Computed values

Task: estimate the rev-vdW-DF2//r2SCAN+rVV10 result for the reaction HfCl4 → HfCl3* + Cl* at a full inhibitor layer of butylphosphonic acid (bound by BuPO3H2 → PC4H10O3* + ½ H2; 5.4 per nm²), less one molecule per cell, on clean (0001) surface of cobalt (1.47 nm² periodic slab model) (remark: not checked against measurements; the inhibitors move aside, over an unknown barrier).
Answer: reaction energy (from the separated reactants to the adsorbed products) -0.59 eV

Q: What does optB88-vdW//r2SCAN+rVV10 give for triisobutylaluminium adsorbed on a full inhibitor layer of butanethiol (bound by BuSH → C4H9S* + ½ H2; 6.1 per nm²) on clean (110) surface of tungsten (1.48 nm² periodic slab model) (remark: not checked against measurements)?
A: The molecular adsorption energy (negative if bound) is -0.77 eV.

Task: estimate the optB88-vdW//r2SCAN+rVV10 result for the reaction O-H* + Hf(MeCp)2Me(OMe) → O-Hf(MeCp)2Me* + MeOH (Hf(MeCp)2Me(OMe) = methoxo(methyl)bis(methylcyclopentadienyl)hafnium) at a full inhibitor layer of ethanol (bound by EtOH + OH* → C2H5O* + H2O; 5.9 per nm²) on amorphous HfO₂ with 6.7×10¹⁴ OH/cm² (1.19 nm² periodic slab model) (remark: not checked against measurements; a surface atom is drawn up, over an unknown barrier; one patch of a glass that a learned potential made).
Answer: reaction energy (from the separated reactants to the adsorbed products) 0.96 eV

Q: What does rev-vdW-DF2//r2SCAN+rVV10 give for MoO2Cl2 adsorbed on a full inhibitor layer of p-toluidine (bound by toluidine → C7H8N* + ½ H2; 5.6 per nm²) on clean (100) surface of TiN (1.78 nm² periodic slab model) (remark: not checked against measurements)?
A: The molecular adsorption energy (negative if bound) is -0.43 eV.

Q: What does r2SCAN+rVV10 give for the reaction Si-H* + MoO2Cl2 → Si-(MoO2Cl2·H)* on Si(100)-(2×1) with one Si–NH₂ and one Si–H per dimer and all Si–NH₂ sites along the same edge of the row (1.18 nm² periodic slab model) (remark: not checked against measurements)?
A: The reaction energy (from the separated reactants to the adsorbed products) is -1.35 eV.

Q: What does transition-state theory on ωB97M-V//r2SCAN+rVV10 give for the reaction Ru(EtCp)2 → RuC14H17* + H* (Ru(EtCp)2 = bis(ethylcyclopentadienyl)ruthenium) at a full inhibitor layer of aniline (bound by aniline → C6H6N* + H*; 1.4 per nm²), less one molecule per cell, on dried a-SiO₂ with strained, exposed Si sites and 1.4 free OH/nm² (surface cell area 1.45 nm², p = 10 Pa) (remark: not checked against measurements; an unconfirmed saddle; crowded by its periodic images; one patch of a glass that a learned potential made; the slab has a lower form; with estimated vibrations)?
A: The log10 of the net rate per site in s⁻¹, ignoring competing reactions (150 °C) is -1.3, the log10 of the net rate per site in s⁻¹, ignoring competing reactions (250 °C) is -1.7 and the log10 of the net rate per site in s⁻¹, ignoring competing reactions (350 °C) is -1.9.

Task: estimate the transition-state theory on r2SCAN+rVV10 result for (cyclopentadienyl)tris(dimethylamido)hafnium adsorbed on a full inhibitor layer of (dimethylamino)trimethylsilane (bound by SiMe3(NMe2) → SiC5H14N* + ½ H2; 1.9 per nm²) on bare Ru(0001) (1.57 nm² cell) (remark: not checked against measurements; with estimated vibrations).
Answer: Arrhenius activation energy of molecular desorption (250 °C) 0.67 eV, log10 of the prefactor of molecular desorption in s⁻¹ (250 °C) 19.1, log10 of the rate constant of molecular desorption in s⁻¹ (150 °C) 11.1 and log10 of the rate constant of molecular desorption in s⁻¹ (250 °C) 12.7

Q: What does transition-state theory on optB88-vdW//r2SCAN+rVV10 give for the reaction InCp → C5H4In* + H* (by C-H scission; InCp = (cyclopentadienyl)indium) at a full inhibitor layer of butanethiol (bound by BuSH → C4H9S* + ½ H2; 5.9 per nm²) on clean (110) surface of molybdenum (surface cell area 1.54 nm², p = 10 Pa) (remark: not checked against measurements; from a constrained structure, not a true saddle; the inhibitors move aside, over an unknown barrier; the top may be a constrained point on the way into the layer; with estimated vibrations)?
A: The log10 of the rate constant of the reaction from the adsorbed state in s⁻¹ (250 °C) is -19.6.